| Crystal | Symmetry | Functional | Result |
|---|---|---|---|
| Ta5Ge3B | P6_3/mcm, #193 | r²SCAN | quadrupole coupling size (B) 0.654 MHz; highest NQR line (B) 0.327 MHz |
| Rh2RuCo | Pmmm, #47 | r²SCAN | quadrupole coupling size (Ru) 14.3 MHz; highest NQR line (Ru) 4.22 MHz; field gradient Vzz (Rh) -2.07 ×10²¹ V/m²; field gradient's asymmetry (Rh) 0.54 |
| CoZr4N2 | Cmcm, #63 | r²SCAN | quadrupole coupling size (N) 0.171 MHz; highest NQR line (N) 0.132 MHz |
| BaPtBiAs | Cmcm | r²SCAN+rVV10 | quadrupole coupling size (Bi) 793 MHz; highest NQR line (Bi) 132 MHz; field gradient Vzz (As) -8.38 ×10²¹ V/m²; field gradient's asymmetry (As) 0.00; quadrupole coupling size (As) 63.0 MHz; highest NQR line (As) 31.5 MHz |
| GaCu3Sc2 | R-3m, #166 | r²SCAN | quadrupole coupling size (Cu) 7.76 MHz; highest NQR line (Cu) 4.15 MHz; field gradient Vzz (Ga) 2.31 ×10²¹ V/m²; field gradient's asymmetry (Ga) 0.00; quadrupole coupling size (Ga) 9.55 MHz; highest NQR line (Ga) 4.78 MHz |
| MnAg2GeS4 | Pna2_1, #33 | r²SCAN | quadrupole coupling size (Ge) 3.37 MHz; highest NQR line (Ge) 0.552 MHz |
| CaCo2N2 | I4/mcm | r²SCAN | quadrupole coupling size (Co) 33.4 MHz; highest NQR line (Co) 6.90 MHz; field gradient Vzz (N) -3.34 ×10²¹ V/m²; field gradient's asymmetry (N) 0.68; quadrupole coupling size (N) 1.65 MHz; highest NQR line (N) 1.52 MHz |
| ScZnRbTe3 | Cmcm, #63 | r²SCAN+rVV10 | quadrupole coupling size (Zn) 5.95 MHz; highest NQR line (Zn) 1.62 MHz; field gradient Vzz (Sc) 1.96 ×10²¹ V/m²; field gradient's asymmetry (Sc) 0.26; quadrupole coupling size (Sc) 10.4 MHz; highest NQR line (Sc) 2.22 MHz |